Formula & Symmetry & Functional & Average volume per atom [Å³/atom] \\
\hline
NbV3Ir4 & I4/mmm & DFT (r2SCAN) & 14.3 \\
Ta2RuRhGaAl & No. 38 & DFT (r2SCAN) & 15.1 \\
Hf4Se & I-42d & DFT (r2SCAN) & 21.2 \\
PdPtNi4B2 & No. 6 & SevenNet-l3i5 (machine-learned potential) & 10.5 \\